DFT results

AlZn2La3, (110)-oriented film, about 13 Å thick, with Cd for the outermost Al by HSE06 hybrid DFT -> mean density of states in a window of roughly ±0.2 eV centred on EF 0.507 states/eV per atom
orthorhombic Ni4Pt3Fe (space group Immm) by DFT-LDA -> mean density of states in a window of roughly ±0.2 eV centred on EF 1.220 states/eV per atom, spin polarization near the Fermi level -53.64 %, largest atomic spin magnetic moment 3.057 Bohr magnetons
tetragonal Al2CuAg3 (space group P4mm), (110) slab, 8.6 Å film by DFT (PBEsol) -> mean density of states in a window of roughly ±0.2 eV centred on EF 0.314 states/eV per atom
NiSc, (110)-oriented film, about 9 Å thick, with Pt for the outermost Ni by r2SCAN meta-GGA -> mean density of states in a window of roughly ±0.2 eV centred on EF 0.602 states/eV per atom
cubic NiInGe (space group F-43m) by DFT (PBEsol) -> mean density of states in a window of roughly ±0.2 eV centred on EF 0.342 states/eV per atom, mean Fermi speed 9.055 10⁵ m/s, isotropic shear modulus μ (Hill approximation) 33.84 GPa, E_VRH 91.55 GPa, elastic modulus C11 160.3 GPa, elastic modulus C12 75.42 GPa
trigonal SnPd3Mg2 (space group P-3m1) by r2SCAN+D3(BJ) -> mean density of states in a window of roughly ±0.2 eV centred on EF 0.323 states/eV per atom
monoclinic Au4BaAs2 (space group C2/m), (100) slab, 4.0 Å film by HSE06 hybrid DFT -> mean density of states in a window of roughly ±0.2 eV centred on EF 0.301 states/eV per atom
rhombohedral AlAg6 (space group R-3), (0001) slab, 9.3 Å film by HISS -> mean density of states in a window of roughly ±0.2 eV centred on EF 0.251 states/eV per atom
orthorhombic PdTa2 (space group Fmmm) by HSE06 hybrid DFT -> mean density of states in a window of roughly ±0.2 eV centred on EF 0.645 states/eV per atom, mean Fermi speed 5.361 10⁵ m/s
TaRuCoGa (space group F-43m), (110) surface, 8.5 Å film by HISS -> mean density of states in a window of roughly ±0.2 eV centred on EF 0.244 states/eV per atom, spin polarization near the Fermi level 48.43 %, largest atomic spin magnetic moment 1.633 Bohr magnetons
monoclinic TiZr5C6 (space group C2/m), (100) slab, 20.8 Å film by vdW-DF-C09 -> mean density of states in a window of roughly ±0.2 eV centred on EF 0.145 states/eV per atom
Pd3Te2, (010)-oriented film, about 11 Å thick, with Se for the outermost Te by GAM -> mean density of states in a window of roughly ±0.2 eV centred on EF 0.636 states/eV per atom
Zr3CP (space group Cmcm), (100) surface, 3.4 Å film by vdW-DF3-opt2 -> mean density of states in a window of roughly ±0.2 eV centred on EF 1.099 states/eV per atom
tetragonal AlAg7 (space group I4/mmm), (100) slab, 6.1 Å film by r2SCAN meta-GGA -> mean density of states in a window of roughly ±0.2 eV centred on EF 0.291 states/eV per atom
Ga5Mn2, (100)-oriented film, about 9 Å thick, with Sn for the outermost Ga by HSE06 hybrid DFT -> mean density of states in a window of roughly ±0.2 eV centred on EF 0.344 states/eV per atom, spin polarization near the Fermi level -26.67 %, largest atomic spin magnetic moment 3.874 Bohr magnetons
HfSi2 (space group P6222), (0001) surface, 11.3 Å film by MS-B86bl (remark: doubtful) -> mean density of states in a window of roughly ±0.2 eV centred on EF 0.387 states/eV per atom
tetragonal NiMo4Ta5 (space group P4/mmm), (110) slab, 9.0 Å film by HSE12s -> mean density of states in a window of roughly ±0.2 eV centred on EF 0.577 states/eV per atom
tetragonal AgNbHf (space group P4/nmm), (100) slab, 5.1 Å film by r2SCAN+SOC -> mean density of states in a window of roughly ±0.2 eV centred on EF 0.879 states/eV per atom
orthorhombic Al2NiSr (space group Cmcm) by HSE06 hybrid DFT -> mean density of states in a window of roughly ±0.2 eV centred on EF 0.372 states/eV per atom
RhMg2Ca8, (001)-oriented film, about 13 Å thick (on the ordered crystal's own axes), with Sr for the outermost Ca by r2SCAN meta-GGA -> mean density of states in a window of roughly ±0.2 eV centred on EF 0.939 states/eV per atom
ScAl2 (space group P6/mmm), (11-20) surface, 13.4 Å film by DFT (PBEsol) -> mean density of states in a window of roughly ±0.2 eV centred on EF 0.508 states/eV per atom
tetragonal Co3RhMn4 (space group I4/mmm), (100) slab, 10.1 Å film by r2SCAN meta-GGA -> mean density of states in a window of roughly ±0.2 eV centred on EF 0.692 states/eV per atom, spin polarization near the Fermi level 54.21 %, largest atomic spin magnetic moment 3.792 Bohr magnetons
monoclinic CrNbS5 (space group P21/m), atomically thin sheet, 2 layers by DFT (PBEsol) -> mean density of states in a window of roughly ±0.2 eV centred on EF 0.309 states/eV per atom, spin polarization near the Fermi level 64.43 %, largest atomic spin magnetic moment 2.918 Bohr magnetons
monoclinic SnSc5Te5 (space group C2/m), (100) slab, 6.1 Å film by vdW-DF-C09 -> mean density of states in a window of roughly ±0.2 eV centred on EF 0.629 states/eV per atom